DFT results

| Compound | Case | Method | Remark | Log10 of the rate of crossing the barrier in s⁻¹ (from the gas at 1 Torr, per free site, 250 °C) | Log10 of the rate of crossing the barrier in s⁻¹ (from the gas at 1 Torr, per free site, 600 °C) | Log10 of the rate constant of crossing the barrier in s⁻¹ (from the adsorbed state, 25 °C) | Log10 of the rate constant of crossing the barrier in s⁻¹ (from the adsorbed state, 250 °C) | Log10 of the rate constant of crossing the barrier in s⁻¹ (from the adsorbed state, 600 °C) |
|---|---|---|---|---|---|---|---|---|
| unmodified (001) face of monoclinic-phase HfO$_2$ | etch step CH3F(g) → CH3 (on 1 O) + F (on 2 Hf) (CH3F breaking its C-F bond), simulation cell with a 1.06 nm² cross-section parallel to the surface | transition-state theory on HSE06-D3(BJ)//r2SCAN+rVV10 | not checked against measurements; the surface is metastable, as it has a lower form | -4.6 | -1.9 | -10.6 | -0.7 | 4.6 |